* Cd$_5$S$_3$Se$_2$ (R3m), (11-20) surface, thickness t = 8.5 Å: MACE-MPA-0 (machine-learned potential) surface formation energy 0.3 J/m2
* Zn$_2$STe (R3m), (11-20) surface, thickness t = 8.2 Å: PBE surface formation energy 0.2 J/m2
* Al$_2$AsSb (R3m), (11-20) surface, thickness t = 6.3 Å: WC (remark: doubtful: it includes the strain energy of another functional's geometry) surface formation energy 0.7 J/m2
* orthorhombic NiGe (Pnma), (100) surface, 10.8 Å film: PBE surface formation energy 1.7 J/m2
* Zr$_3$Mg (Pm-3m), (111) surface, thickness t = 5.1 Å: PET-OMat-S (machine-learned potential) surface formation energy 1.3 J/m2
* In$_2$Ni (I4/mcm), (101) surface, thickness t = 10.3 Å: r2SCAN (remark: doubtful: it includes the strain energy of another functional's geometry) surface formation energy 0.7 J/m2
* ZnMg$_2$Si$_3$N$_6$ (Cm), (010) surface, thickness t = 4.6 Å: MACE-MPA-0 (machine-learned potential) surface formation energy 1.4 J/m2
* InAuPdPt (Pmm2), (110) surface, thickness t = 4.8 Å: vdW-DF2 surface formation energy 0.8 J/m2
* InPt$_2$As (Pmn2$_1$), (100) surface, thickness t = 7.4 Å: PET-OMAD-S (machine-learned potential) surface formation energy 1.2 J/m2
* Sr2CuO4 (I4/mmm), (001) surface, 6.2 Å film: PBE surface formation energy 0.5 J/m2
* NiPd (R-3m), (10-10) surface, thickness t = 4.7 Å: PBE surface formation energy 1.6 J/m2
* SrAg2Sn2 (I4/mmm), (100) surface, 9.2 Å film: PBE surface formation energy 0.6 J/m2
* wurtzite MgO (P6$_3$mc), (11-20) surface, thickness t = 5.0 Å: rigid-ion Morse (force field) surface formation energy 1.3 J/m2 [observed: MgO (Fm-3m): mean surface energy 1 J/m² (298 K, in vacuum or inert gas)]
* Au2AgSn (P-6m2), (11-20) surface, 4.2 Å film: LDA surface formation energy 0.9 J/m2
* Ge2Sb2Te5 (Cm), (010) surface, 12.0 Å film: r²SCAN+rVV10 (remark: doubtful: it includes the strain energy of another functional's geometry) surface formation energy 0.3 J/m2
* NbMoN2 (P-6m2), (11-20) surface, 5.9 Å film: PBE surface formation energy 1.7 J/m2
* Ti$_4$CN (I-4m2), (100) surface, thickness t = 8.3 Å: LDA surface formation energy 2.2 J/m2
* HgTe (P3$_2$21), (10-10) surface, thickness t = 10.9 Å: PET-OMat-S+D3(BJ) (machine-learned potential) surface formation energy 0.4 J/m2
* FePdNi (Imm2), (010) surface, 8.8 Å film: BLYP (remark: doubtful: it includes the strain energy of another functional's geometry) surface formation energy 1.6 J/m2
* Si$_2$As$_2$O (Cmc2$_1$), (010) surface, thickness t = 12.6 Å: PBEsol surface formation energy 0.7 J/m2
* L10 PtFe, (101) surface, thickness t = 8.7 Å: PBEsol surface formation energy 2.1 J/m2
* GaInAsSb (R3m), (11-20) surface, thickness t = 4.4 Å: PBE surface formation energy 0.4 J/m2
* BiAgSCl$_2$ (Cmcm), (100) surface, thickness t = 8.0 Å: PET-OMat-S (machine-learned potential) surface formation energy 0.2 J/m2
* TiTaAl4 (Amm2), (010) surface, 5.9 Å film: r²SCAN+SOC (remark: doubtful: it includes the strain energy of another functional's geometry) surface formation energy 2.0 J/m2
* Li2CrO3 (Cc), (010) surface, 8.4 Å film: PET-OMat-S (machine-learned potential) surface formation energy 0.8 J/m2
* HfZrAl6 (I4mm), (100) surface, 8.0 Å film: PBEsol surface formation energy 1.9 J/m2
* CdMgS$_2$ (P3m1), (11-20) surface, thickness t = 10.2 Å: PBEsol surface formation energy 0.5 J/m2
* CuPt-ordered GaInSb$_2$, (11-20) surface, thickness t = 4.5 Å: r²SCAN+D4 (remark: doubtful: it includes the strain energy of another functional's geometry) surface formation energy 0.5 J/m2
* CdI2-type PdTe$_2$, (10-10) surface, thickness t = 14.0 Å: PBEsol surface formation energy 0.6 J/m2
* Al$_2$Sc$_3$N$_5$ (C2/m), (100) surface, thickness t = 4.4 Å: PBEsol surface formation energy 3.5 J/m2
* wurtzite AlAs (P63mc), (10-10) surface, 3.4 Å film: PET-OMat-S (machine-learned potential) surface formation energy 0.5 J/m2
* Ga$_3$Nb (I4/mmm), (100) surface, thickness t = 3.8 Å: MACE-MPA-0 (machine-learned potential) surface formation energy 1.5 J/m2